DFT results

formula	space group	system	method	remark	result
Bi2Pd	I4/mmm, No. 139	geometry optimized at the r²SCAN level	HSE06 + Boltzmann transport with a constant mean free path	the same calculation in r2SCAN missed its lab check; without dispersion, so weakly bound layers or chains may lie too far apart; the lattice has imaginary phonons at 295 K in one or more functionals	low-field ordinary Hall constant at 295 K for a field applied along the a direction (positive if hole-like) -2.24 ×10⁻¹⁰ m³/C; normal Hall coefficient at 295 K in a weak magnetic field parallel to c (negative for n-type conduction) -2.90 ×10⁻¹⁰ m³/C; orientation-averaged normal Hall coefficient at 295 K (low field, negative for n-type conduction) -2.46 ×10⁻¹⁰ m³/C
gaseous YCl3(OMe2)	-	name: trichloro(dimethyl ether)yttrium	ωB97X-D3(BJ)	-	ZPVE 2.328 eV
reaction Mo((CH3)3CN)2(N(CH3)2)2* → Mo((CH3)3CN)2(N(CH3)2)* + N(CH3)2* on Si-terminated tetragonal MoSi2(112)	-	-	rev-vdW-DF2	this method missed its lab check; the saddle has no imaginary mode on a rigid slab; the barrier may be too low, as DFT didn't follow the whole path	forward activation barrier from the adsorbed reactant 0.30 eV; transition-state level on the energy profile, with the gas-phase reactant as zero -2.78 eV
abstraction reaction MoF6 + CH3 → MoF5 + CH3F in the gas phase	-	-	ωB97M-V//ωB97X-D3(BJ)	this method missed its lab check on activation energies	Δ‡H at 298 K (doublet PES, referenced to separated reactants) 18.5 kJ/mol
sulfur–indium neutral-atom pair in isolation	-	head-on impact, CM-frame energies, lowest electronic state obtained	scalar-relativistic MP2	not checked against measurements	minimum internuclear distance at a collision energy of 1000 eV 0.567 angstrom; minimum internuclear distance at a collision energy of 3000 eV 0.3842 angstrom
a-Ta2O5 (4.7 OH/nm²)	-	reaction O-H* + HfCpCl3 → O-Hf(C5H5)Cl2* + HCl (HfCpCl3 = trichloro(cyclopentadienyl)hafnium), 1.27 nm² periodic slab model	ωB97M-V//r²SCAN+rVV10	not checked against measurements; one patch of a glass that a learned potential made; other bonds change too; the slab has a lower form	reaction energy with the products still adsorbed, referenced to the separated reactants -1.36 eV; overall reaction energy, separated reactants to separated products -0.87 eV; ΔE_des (gaseous product) 0.48 eV
a-In-Zn-O (In:Zn = 5:1) containing an O_i defect	-	at a site where it rests at charge 0 as a peroxide ion, with O bonded to In at 2.31 Å, In at 2.36 Å, In at 2.42 Å, and O bonded to Zn at 2.06 Å, In at 2.20 Å, In at 2.39 Å	HISS	a learned potential made the glass; not checked against measurements, and a related check on crystals missed; one site in one model	(0/2−) level's depth below the conduction band minimum 0.73 eV; (0/2−) level relative to the valence band maximum 2.20 eV
initially clean Ge(100)-p(2×2) with buckled dimers after adsorption of 1.6 F atoms per nm²	-	reaction 1/2 F2(g) → F(surface), in-plane supercell area: 1.28 nm2	HSE06//r²SCAN+rVV10	r2SCAN+rVV10 missed its lab check on metals	average ΔE of reaction over the coverage range from zero to the present coverage -3.71 eV
adsorbate-free CoSi2(111) cut to expose an intact Si-Co-Si sandwich layer	-	C atom (bonded to 3 H and N; C-N 1.45 Å; one of 2 alike) of intact adsorbed Ta(NMe2)5, coverage 0.91 × 10¹⁴ cm⁻²	r²SCAN on r²SCAN+rVV10 geometries	at best metastable, as a reacted form is lower; the hole is probably overscreened in this small cell; a charge-transfer final state, so the main line may lie higher	net Bader charge of the core-ionized carbon atom, core-hole charge included -0.80 e; Bader electrons gained by the adsorbate upon core-hole creation (overestimates the charge transfer) 0.68
the aqueous cleavage of the Si-Ge bond of SiH(SiH3)2-GeH3 (a cluster model of SiGe) by HF	-	3 further explicit waters, etchant at 1 mol/L, associative path	LC-ωPBE-D3(BJ)/SMD//B3LYP-D4	this method missed its lab check; no saddle was found, so a constrained structure stands in for it; in ωB97M-V/SMD it lies below a neighboring minimum, so is no barrier from that side	ΔG of TS2 vs. separated reactants (Si–Ge cleavage, 25 °C) 118.7 kJ/mol
reaction MoH2Cp2* → MoH2(Cp)* + (Cp)* on Mo/N-terminated β-Mo2N(001)	-	-	r²SCAN+rVV10//rev-vdW-DF2	this method puts whole depositions too far uphill	reaction energy with each species adsorbed separately -0.38 eV
cristobalite-like germanium diselenide	I-42d, No. 122	interstitial oxygen, μi = μi(pure element) for every species	rev-vdW-DF2 with HSE06 band edges	a lower state may be missing; the guest may have taken a host atom's site; not checked against measurements	ΔHf (EF = E_VBM + Eg/2) -0.93 eV; most stable charge state with the Fermi level at midgap 0.00 e
H⁻ production by DEA to gas-phase AlH2(SiH3) with AlH(SiH3) as the neutral fragment	-	-	PBE0-D3(BJ)//ωB97X-D3(BJ)	not checked against measurements	thermodynamic energy threshold E_thr at 0 K 2.70 eV
clean RuAl(110) slab	-	N atom (bonded to 2 C and Si) of intact adsorbed SiH(NMe2)3, coverage 1.00 × 10¹⁴ cm⁻²	r²SCAN on r²SCAN+rVV10 geometries	at best metastable, as a reacted form is lower; the hole is probably overscreened in this small cell; a charge-transfer final state, so the main line may lie higher	net Bader charge of the core-ionized nitrogen atom, core-hole charge included -1.32 e; Bader electrons gained by the adsorbate upon core-hole creation (overestimates the charge transfer) 0.53
Cl at the Σ5 (310)[001] symmetric tilt grain boundary in fcc Rh	-	taking the place of rhodium atoms, 4.38 solute atoms per square nanometre	LAK + Landauer transport	the same calculation in r2SCAN missed its lab check on pure metals' clean boundaries; the solute changed the boundary's structure; the functionals differ widely on the added resistance; may not be converged	solute-induced increase in specific grain boundary resistance 0.117 fΩ m²; area-normalized resistance 0.620 fΩ m²; 1 − T̄ (T̄ = mean electron transmission probability) 59.6 %; Landauer G/A 0.9623 ×10¹⁵ S/m²
double-layer SnS2 with a 180° interlayer rotation and atomic planes stacked AbC CbA from bottom to top	-	biaxially strained by +4%, stacking written from the bottom layer up, anion sites capitalized	rev-vdW-DF2	not checked against measurements; sensitive to the choice of valence shells	energy referenced to the AbC AcB stacking order 104.44 meV per unit cell; interlayer spacing d (between the facing atomic planes) 3.732 angstrom